GeIn2MgN4 (I-42m, tetragonal) | HSE06 hybrid DFT | net magnetic moment μ: 0.0 Bohr magnetons per atom
Al3CuSc6 (C2/m, monoclinic) | r2SCAN meta-GGA | surface energy weighted by Wulff facet area fractions: 1.35 J/m^2 | area fraction of the dominant facet family in the Wulff shape: 22 % | Wulff shape flatness: 1.042 | elongation of the Wulff shape: 1.01 | Wadell sphericity of the Wulff polyhedron: 0.96 | E_f of a 5 nm nanoparticle: -0.109 eV/atom
NbO12P3Sn(11-20) slab (R3c, rhombohedral) | r2SCAN meta-GGA | surface energy σ: 1.4 J/m^2
Cu3SbTe3 (R-3) | HSE06 hybrid DFT | calculated min. direct gap: 1.15 eV